First-principles data

| formula | symmetry | functional | remark | result | measured |
|---|---|---|---|---|---|
| monoclinic Ga3Fe6Mn | P2_1/m | r2SCAN | - | max. atomic moment 3.39 μ_B; saturation magnetization 1.71 T; abs((N_↑ − N_↓)/(N_↑ + N_↓)) at E_F 23 %; energy of the lowest non-ferromagnetic order relative to the ferromagnetic state 29 meV per magnetic atom | - |
| monoclinic V2ZrO6 | Cm | r2SCAN | the magnetic order is undecided | max. atomic moment 0.84 μ_B; saturation magnetization 0.23 T; energy of the lowest non-ferromagnetic order relative to the ferromagnetic state 1 meV per magnetic atom | - |
| ZrMn4Al8 | I4/mmm | r2SCAN | - | max. atomic moment 2.66 μ_B; saturation magnetization 0.58 T; abs((N_↑ − N_↓)/(N_↑ + N_↓)) at E_F 42 %; energy of the lowest non-ferromagnetic order relative to the ferromagnetic state 10 meV per magnetic atom | - |
| orthorhombic RuNiNd | Imma | r2SCAN | 4f moments left out; the magnetic order is undecided | max. atomic moment 0.17 μ_B; saturation magnetization 0.04 T; abs((N_↑ − N_↓)/(N_↑ + N_↓)) at E_F 11 %; energy of the lowest non-ferromagnetic order relative to the ferromagnetic state 2 meV per magnetic atom | - |
| Ca6MoO8 | Fm-3m | r2SCAN | - | max. atomic moment 1.06 μ_B; saturation magnetization 0.00 T | - |
| Pb2Cu(PO4)2 | C2/m | r2SCAN+U | - | max. atomic moment 0.72 μ_B; saturation magnetization 0.00 T; energy of the lowest non-ferromagnetic order relative to the ferromagnetic state -12 meV per magnetic atom | - |
| Ca3Fe3SbSi2O14 | P321 | r2SCAN+U+rVV10 | the magnetic order is undecided | max. atomic moment 3.84 μ_B; saturation magnetization 0.20 T; energy of the lowest non-ferromagnetic order relative to the ferromagnetic state -18 meV per magnetic atom | - |
| tetragonal Fe2ThGe2 | I4/mmm | r2SCAN | - | max. atomic moment 2.62 μ_B; saturation magnetization 0.00 T; abs((N_↑ − N_↓)/(N_↑ + N_↓)) at E_F 0.00 %; energy of the lowest non-ferromagnetic order relative to the ferromagnetic state -11 meV per magnetic atom | - |
| monoclinic CuNa2F4 | P2_1/c | r2SCAN+U | the magnetic order is undecided | max. atomic moment 0.80 μ_B; saturation magnetization 0.14 T; energy of the lowest non-ferromagnetic order relative to the ferromagnetic state 0.0 meV per magnetic atom | - |
| monoclinic Sn2Ni5Li5O12 | C2 | r2SCAN+U | - | max. atomic moment 1.67 μ_B; saturation magnetization 0.00 T; energy of the lowest non-ferromagnetic order relative to the ferromagnetic state -22 meV per magnetic atom | - |
| LiCoSbO4 | Imma | r2SCAN | - | max. atomic moment 2.55 μ_B; saturation magnetization 0.00 T; energy of the lowest non-ferromagnetic order relative to the ferromagnetic state -8 meV per magnetic atom | - |
| tetragonal Ru4U2Y3 | I4/mmm | r2SCAN | - | max. atomic moment 1.16 μ_B; saturation magnetization 0.14 T; abs((N_↑ − N_↓)/(N_↑ + N_↓)) at E_F 45 %; energy of the lowest non-ferromagnetic order relative to the ferromagnetic state 7 meV per magnetic atom | - |
| rhombohedral RuV8 | R-3 | r2SCAN | the magnetic order is undecided | max. atomic moment 0.20 μ_B; saturation magnetization 0.06 T; abs((N_↑ − N_↓)/(N_↑ + N_↓)) at E_F 9 % | - |
| FeGeSbO6 | P42nm | r2SCAN+U | - | max. atomic moment 4.03 μ_B; saturation magnetization 0.00 T; energy of the lowest non-ferromagnetic order relative to the ferromagnetic state -16 meV per magnetic atom | - |
| NiRh2 | Pnma | r2SCAN | - | max. atomic moment 0.96 μ_B; saturation magnetization 0.66 T; abs((N_↑ − N_↓)/(N_↑ + N_↓)) at E_F 4 %; energy of the lowest non-ferromagnetic order relative to the ferromagnetic state 30 meV per magnetic atom | - |
| orthorhombic Au5Mn | Pmmn | r2SCAN | - | max. atomic moment 4.33 μ_B; saturation magnetization 0.00 T; abs((N_↑ − N_↓)/(N_↑ + N_↓)) at E_F 0.00 %; energy of the lowest non-ferromagnetic order relative to the ferromagnetic state -43 meV per magnetic atom | - |
| tetragonal Co2K6O5 | P4_2/mnm | r2SCAN+U | - | max. atomic moment 2.34 μ_B; saturation magnetization 0.00 T; energy of the lowest non-ferromagnetic order relative to the ferromagnetic state -55 meV per magnetic atom | - |
| monoclinic V2FeAg3O8 | C2/c | r2SCAN | - | max. atomic moment 3.88 μ_B; saturation magnetization 0.00 T; energy of the lowest non-ferromagnetic order relative to the ferromagnetic state -8 meV per magnetic atom | - |
| monoclinic VLiF5 | C2/c | r2SCAN+U | the magnetic order is undecided | max. atomic moment 0.77 μ_B; saturation magnetization 0.14 T; energy of the lowest non-ferromagnetic order relative to the ferromagnetic state 0.0 meV per magnetic atom | - |
| laihunite (Fe3Si2O8) | - | r2SCAN+U | - | max. atomic moment 3.98 μ_B; saturation magnetization 0.00 T; energy of the lowest non-ferromagnetic order relative to the ferromagnetic state -69 meV per magnetic atom | - |
| triclinic Nb2LiO5 | P1 | r2SCAN | - | max. atomic moment 0.37 μ_B; saturation magnetization 0.00 T | - |
| V10In6C | P-31m | r2SCAN | the magnetic order is undecided | max. atomic moment 2.04 μ_B; saturation magnetization 0.05 T; abs((N_↑ − N_↓)/(N_↑ + N_↓)) at E_F 0.00 % | - |
| tetragonal Ru2MgO6 | P4_2/mnm | r2SCAN | - | max. atomic moment 1.26 μ_B; saturation magnetization 0.00 T; energy of the lowest non-ferromagnetic order relative to the ferromagnetic state -224 meV per magnetic atom | - |
| rhombohedral SnMn2MgO6 | R3 | r2SCAN | - | max. atomic moment 3.90 μ_B; saturation magnetization 0.87 T; energy of the lowest non-ferromagnetic order relative to the ferromagnetic state 7 meV per magnetic atom | - |
| hexagonal Pb3Y5 | P6_3/mcm | r2SCAN | the magnetic order is undecided | max. atomic moment 0.06 μ_B; saturation magnetization 0.02 T; abs((N_↑ − N_↓)/(N_↑ + N_↓)) at E_F 3 %; energy of the lowest non-ferromagnetic order relative to the ferromagnetic state 0.0 meV per magnetic atom | - |
| triclinic VNb4CaO12 | P1 | r2SCAN+U | - | max. atomic moment 2.12 μ_B; saturation magnetization 0.00 T; energy of the lowest non-ferromagnetic order relative to the ferromagnetic state -4 meV per magnetic atom | - |
| CrGa2 | C2/c | r2SCAN | - | max. atomic moment 3.02 μ_B; saturation magnetization 0.00 T; abs((N_↑ − N_↓)/(N_↑ + N_↓)) at E_F 0.00 %; energy of the lowest non-ferromagnetic order relative to the ferromagnetic state -267 meV per magnetic atom | - |
| ThCr2Si2-type Co2BaAs2 | - | r2SCAN | - | max. atomic moment 1.12 μ_B; saturation magnetization 0.00 T; abs((N_↑ − N_↓)/(N_↑ + N_↓)) at E_F 0.00 %; energy of the lowest non-ferromagnetic order relative to the ferromagnetic state -8 meV per magnetic atom | - |
| trigonal Cr2S3 | - | r2SCAN | the magnetic order is undecided | max. atomic moment 2.70 μ_B; saturation magnetization 0.20 T; energy of the lowest non-ferromagnetic order relative to the ferromagnetic state -20 meV per magnetic atom | Cr2S3 (hexagonal): ordered moment 2.1 μB (for Cr, neutron diffraction) |
| monoclinic V3CaO8 | C2/m | r2SCANh | the magnetic order is undecided | max. atomic moment 0.77 μ_B; saturation magnetization 0.07 T; energy of the lowest non-ferromagnetic order relative to the ferromagnetic state 0.0 meV per magnetic atom | - |
| tetragonal Ag2Zr | I4/mmm | r2SCAN | - | max. atomic moment 0.37 μ_B; saturation magnetization 0.00 T; abs((N_↑ − N_↓)/(N_↑ + N_↓)) at E_F 0.00 %; energy of the lowest non-ferromagnetic order relative to the ferromagnetic state -7 meV per magnetic atom | - |
| monoclinic Mn3OF5 | C2/m | r2SCAN+U | - | max. atomic moment 4.25 μ_B; saturation magnetization 0.00 T; energy of the lowest non-ferromagnetic order relative to the ferromagnetic state -13 meV per magnetic atom | - |